DFT results

- tetragonal TiNi6Ga [No. 123]: HSE06 density of states within about 0.2 eV of the Fermi level 0.482 states/eV per atom